DFT results

r2SCAN on r2SCAN+rVV10 geometries predicts that a surface Si atom (bonded to 3 N, and to Co of the adsorbate; 0.2 Å below the adsorbate-free surface's top heavy atom) beside intact adsorbed CoCp(CO)2 on bare β-Si3N4(0001) (coverage 0.67 per nm²) (remark: the surface is metastable, as it has a lower form) has a Bader charge of Si (ground state) of 2.41 e and a Bader charge of Si (with the core hole, counting its charge) of 2.06 e.
r2SCAN on r2SCAN+rVV10 geometries predicts that a surface Si atom (bonded to 3 Si, and to F of the adsorbate; 1.3 Å below the adsorbate-free surface's top heavy atom) beside reacted XeF2 (split into Xe (with no bond to the surface) and 2 × F (on Si)) on Si(111), with one Cl on each top Si atom (coverage 0.87 per nm²) (remark: other products may be lower) has a Bader charge of Si (ground state) of 1.00 e and a Bader charge of Si (with the core hole, counting its charge) of -0.15 e.